First-principles data

formula & symmetry & method & result \\
\hline
barium magnesium gallium arsenide (Ba$_2$MgGa$_2$As$_4$) & C2/m, #12 & r2SCAN+rVV10 & electron effective mass along [010] 0.16 m0; electron effective mass m$_e$* at 28° from the (001) normal 0.39 m0; electron mass 7° off the [10$\bar{1}$] direction 2.9 m0 \\
K2PdTeSe & Imm2 & r2SCAN+rVV10 & conduction-band effective mass along a 0.30 m0; electron effective mass along the c axis 0.37 m0; electron effective mass along [010] 15 m0 \\
CaCuPdF6 & P42nm & r2SCAN & m$_n$* parallel to the (001) plane 3.2 m0 \\
rubidium terbium zinc telluride (RbTbZnTe$_3$) & Cmcm, #63 & r2SCAN+rVV10 & conduction-band effective mass along a 0.22 m0; electron effective mass along the c axis 1.1 m0; electron effective mass along [010] 2.2 m0 \\